Computed values

crystal & symmetry & case & method & remark & specific surface energy [J m-2] & experimental value \\
\hline
zirconia & Pca21, no. 29 & (100) surface, slab thickness = 5.3 Å & rigid-ion Morse (force field) & - & 2.42 & ZrO2 (amorphous): mean surface energy = 0.5 J/m² (surface in air, drop solution calorimetry) \\
Mo2 Ta1 & Cmcm, no. 63 & (001) surface, slab thickness = 4.5 Å & MACE-MPA-0 (machine-learned potential) & - & 2.62 & - \\
Al2PAs & R3m & (11-20) surface, 11.8 Å film & PET-OMat-S+D3(BJ) (machine-learned potential) & - & 1.04 & - \\
C1 Hf1 N2 Ti2 & P-3m1, no. 164 & (10-10) surface, slab thickness = 5.3 Å & WC & doubtful: it includes the strain energy of another functional's geometry & 3.46 & - \\